Simulation summary

Q: What does r2SCAN give for ordered InSb0.5P0.5 in I-42d, No. 122?
A: The formation energy is -0.29 eV per atom.

Q: What does r2SCAN give for YAlCO in P63mc?
A: The formation energy is -1.85 eV per atom.